Crystal	Symmetry	Method	Remark	Result	expt.
C24H22Cu2I2N4	P-1	r²SCAN+rVV10	-	modulus of rigidity (G) 8.1 GPa; elastic modulus 20.4 GPa; Poisson's ratio ν 0.26; volumetric mass density 2.23 g cm⁻³; K 13.4 GPa; universal elastic anisotropy index 2.2	-
silver bismuth telluride	Pnma, no. 62	r²SCAN+rVV10	-	formation energy relative to the convex hull 62 meV per atom; cohesive energy (E_coh) 2.82 eV atom⁻¹; volumetric mass density 7.37 g cm⁻³; E_form (SOC) -0.082 eV atom⁻¹	AgBiTe2 (room-temperature phase, hexagonal): density = 8.3 g/cm³ (298 K, not thermodynamically stable, X-ray)
Y₃Co₂B₂N₃	I4/mmm, no. 139	r2SCAN meta-GGA	-	K 199 GPa	-
MgInGaO₄	R3m, no. 160	r2SCAN meta-GGA	-	⟨q_Bader⟩(Mg) 1.74 e; ⟨q_Bader⟩(In) 1.96 e; ⟨q_Bader⟩(Ga) 1.97 e; ⟨q_Bader⟩(O) -1.42 e	-
HfMnRhIr	F4̄3m, no. 216	r2SCAN meta-GGA	-	μ_0M 0.92 T; spin polarization of the density of states at the Fermi level 59 %	-
NbZn12	I4/mmm	r2SCAN meta-GGA	-	modulus of rigidity (G) 64.1 GPa; elastic modulus 162 GPa; Poisson's ratio ν 0.26; volumetric mass density 7.89 g cm⁻³; K 113 GPa; universal elastic anisotropy index 0.23	-
Rb₃VF₆	C2/m, no. 12	r²SCAN+U	-	volumetric mass density 3.78 g cm⁻³	-
Mo3Zn3C	Fd-3m	r2SCAN meta-GGA	metallic, and in good metals electrons carry most of the heat	ratio of bulk modulus to shear modulus 1.68; compressional wave velocity 6.65 km s⁻¹; shear-wave speed c_s 3.83 km s⁻¹; Debye-averaged speed of sound 4.25 km s⁻¹; T_Debye 539 K; minimum lattice thermal conductivity 1.4 W/(m K)	-
LaMg2Ru	Pnma	r2SCAN meta-GGA	-	volume-normalised absorption cross-section of a small spherical particle in water over 400–700 nm 16 μm²/μm³; volume-normalised absorption cross-section of a small spherical particle in water over 700–1350 nm 6.2 μm²/μm³	-
Rb₃Cu₂VCl₉	P3̄m1, no. 164	r²SCAN+U+rVV10	-	4p-projected electron count per Rb site in the occupied bands 6.0; barycentre of the filled part of the Rb 4p band referenced to the Fermi energy -10.15 eV; 3d-projected electron count per Cu site in the occupied bands 9.6; barycentre of the filled part of the Cu 3d band referenced to the Fermi energy -1.94 eV; 3d-projected electron count per V site in the occupied bands 3.4; barycentre of the filled part of the V 3d band referenced to the Fermi energy -2.86 eV	-
Nb₂RuB₂	P4/mnc, no. 128	r2SCAN meta-GGA	-	unscreened plasma frequency 3.03 eV; root mean square (RMS) electron velocity on the Fermi surface 2.86 ×10⁵ m/s; product of resistivity and mean free path 16.6 ×10⁻¹⁶ Ω m²; minimum plasma energy ħω_p 3.02 eV; largest principal plasma frequency 3.06 eV; resistivity–mean free path product along the best axis 16.4 ×10⁻¹⁶ Ω m²	-
Sc₂Pd₅Si₃	Cmc2₁, no. 36	r2SCAN meta-GGA	-	orbital-resolved DOS at E_F for Sc 3d (eV⁻¹ per Sc atom) 0.76; orbital-resolved DOS at E_F for Pd 4d (eV⁻¹ per Pd atom) 0.23; orbital-resolved DOS at E_F for Si 3p (eV⁻¹ per Si atom) 0.47	-
Zr₄CoCu	P4/mmm, no. 123	r2SCAN meta-GGA	-	minimum zirconium–cobalt bond distance d_min 2.80 Å; minimum zirconium–copper bond distance d_min 2.86 Å	-
GdNi2Hg	Pmma	r2SCAN meta-GGA	-	minimum Ni–Ni interatomic distance 2.45 Å; minimum gadolinium–nickel bond distance d_min 2.64 Å; minimum nickel–mercury bond distance d_min 2.69 Å	-
Hf₄ZnC₂N	R3̄m, no. 166	r2SCAN meta-GGA	-	5d-projected electron count per Hf site in the occupied bands 2.8; barycentre of the filled part of the Hf 5d band referenced to the Fermi energy -3.29 eV; 3d-projected electron count per Zn site in the occupied bands 9.9; barycentre of the filled part of the Zn 3d band referenced to the Fermi energy -7.22 eV; 2p-projected electron count per C site in the occupied bands 3.4; barycentre of the filled part of the C 2p band referenced to the Fermi energy -3.54 eV	-
Er₂H₂IBr₃	P3m1, no. 156	r²SCAN+rVV10	-	m_h* (ab plane) 1.2 m_0	-
AgSnNb₂S₄	P3̄m1, no. 164	r2SCAN meta-GGA	-	average volume of silver atoms by Bader partitioning 22.4 Å^3; average volume of tin atoms by Bader partitioning 27.6 Å^3; average volume of niobium atoms by Bader partitioning 13.1 Å^3; average volume of sulfur atoms by Bader partitioning 21.2 Å^3	-
Nb-1212 (Sr₂GdCu₂NbO₈)	I4/mcm, no. 140	r²SCAN+U	-	theoretical bandgap energy 1.32 eV	-
Li₂RaGeS₄	I4̄2m, no. 121	r²SCAN shifted to the HSE06 gap	-	energy at which direct absorption first reaches 1 per micrometre 4.35 eV; theoretical absorption onset relative to the band gap 0.99 eV; energy at which direct absorption first reaches 10 per micrometre 4.67 eV; direct optical absorption coefficient α at λ = 589 nm 0.00 per μm; ideal solar cell efficiency for a 0.5 μm thick absorber with direct absorption only 0.1 %	-
V₅Mo₃	Cmmm, no. 65	r2SCAN meta-GGA	-	stiffness coefficient c44 21.8 GPa; stiffness coefficient c55 57.6 GPa; stiffness coefficient c66 103 GPa	-
zinc indium selenide	P3m1, no. 156	r²SCAN+rVV10	-	formation energy -0.67 eV atom⁻¹	-
Pt₃In₂As	Cmcm, no. 63	r2SCAN meta-GGA	-	formation energy -0.56 eV atom⁻¹	-
Sr₂Pt₄CuGe₃	P4̄m2, no. 115	r2SCAN meta-GGA	-	optical reflectivity R at 450 nm 45 %; optical reflectivity R at 550 nm 48 %; optical reflectivity R at 633 nm 58 %; optical reflectivity R at 650 nm 59 %	-
Zr₃NbN₄	R3̄m, no. 166	r2SCAN meta-GGA	-	Re(ε) at 633 nm -17; imaginary part of the dielectric function at 633 nm 3.4	-